Computed values

compound & space group & case & method & remark & result \\
\hline
HgAl2Ge2O6 & P-31m & - & HSE06 & - & static dielectric constant 7 \\
Au$_{3}$NbTe$_{4}$ & P2, #3 & - & r²SCAN+rVV10 & - & formation energy -0.1 eV per atom \\
Zn$_{4}$BiSb$_{7}$(1 0 1) surface & P2$_{1}$, #4 & - & r²SCAN+rVV10 & - & surface energy 0.6 J/m² \\
HfNiPtBe$_{3}$ & P2$_{1}$3, #198 & - & PBEsol & - & shear modulus 108 GPa; Young's modulus 272 GPa \\
Ti$_{2}$PoO$_{6}$(1 1 1) surface & C2/c, #15 & - & r²SCAN & perhaps lowered by a distortion & surface energy 0.9 J/m² \\
AlSi$_{2}$C$_{2}$N & R3m, #160 & - & evGW0 & - & calculated band gap 3.9 eV \\
In7AlP8 & F-43m & - & full matrix elements in PBEsol, on HSE06's bands & - & hole mobility from full matrix elements 150 cm²/(V s) \\
Be3P2 & Ibam & - & HSE06 with spin-orbit coupling where it matters, at 300 K & - & density-of-states mass of the holes in HSE06 0.25 mₑ \\
YMg3Hf12C4N12 & Im-3m & - & phonons alone in r²SCAN, at 300 K & - & mean free path of electrons at 300 K in r2SCAN 11.2 nm \\
CuAu-type NaBi & - & - & G₀W₀@r²SCAN & - & lifetime of electrons at 2 eV by G0W0 6.4 fs; inelastic mean free path of electrons at 2 eV by G0W0 7.8 nm; inelastic mean free path of electrons at 5 eV by G0W0 2.6 nm; lifetime of holes at 2 eV by G0W0 3.7 fs; inelastic mean free path of holes at 2 eV by G0W0 3.7 nm \\
LiLuMg18Se16S4 & P3m1 & - & r²SCAN & - & density 4.13 g/cm³; energy above competing phases 34 meV/atom; cohesive energy 3.75 eV/atom \\
purple plague (gold dialuminide) & Fm$\bar{3}$m, #225 & spin-orbit: if heavy & Ziman's formula (on r²SCAN's electron-phonon coupling, with PBEsol's spin-orbit correction) & - & rise of the phonon-limited resistivity with temperature at 300 K in r2SCAN, with any correction for spin-orbit coupling 0.391 % per K \\
Zr$_{2}$MoN$_{2}$ & P4/nmm, #129 & - & PBEsol & - & formation energy -1.6 eV per atom \\
AlCrV$_{2}$O$_{8}$ & P$\bar{1}$, #2 & - & r²SCAN+U & - & largest atomic moment 2.28 μB; magnetisation 0.00 T; lead of parallel spins over the best other order -1 meV per magnetic atom \\
Y2WO6 & P2/c & - & r²SCAN & - & lattice thermal conductivity along a at 300 K by the Boltzmann equation in r2SCAN 4.37 W/(m K); lattice thermal conductivity along b at 300 K by the Boltzmann equation in r2SCAN 5.70 W/(m K); lattice thermal conductivity along c at 300 K by the Boltzmann equation in r2SCAN 4.18 W/(m K); free path beyond which half of the heat is carried at 300 K by the Boltzmann equation in r2SCAN 41.3 nm; mean lattice thermal conductivity with one isotope of each element at 300 K by the Boltzmann equation in r2SCAN 4.74 W/(m K); share of the heat-carrying phonons' scattering that is by four-phonon collisions at 300 K by the Boltzmann equation in r2SCAN 3.2 % \\
1T-platinum disulphide & P$\bar{3}$m1, #164 & - & PBEsol, with HSE06's band energies & - & acoustic phonons' share of the holes' resistance, to the nearest 5% 55 %; momentum relaxation time of holes 98 fs; hole mobility along c, where the crystal is tetragonal, trigonal or hexagonal 230 cm²/(V s); hole mobility from full matrix elements, along the best axis 300 cm²/(V s); size of the Seebeck coefficient with 10¹⁸ holes per cm³, by that model 390 μV/K; holes' density-of-states mass on HSE06's bands 0.65 mₑ \\